Calculated properties

Nb2RuB2 in P4/mnc, Co_i center by r2SCAN => V(host + one Co atom) − V(host) 17.1 Å3, change in total magnetic moment of the cell on adding one Co atom 0.00 Bohr magnetons
LuFe4B in P6/mmm by r2SCAN => calculated E_g 0.00 eV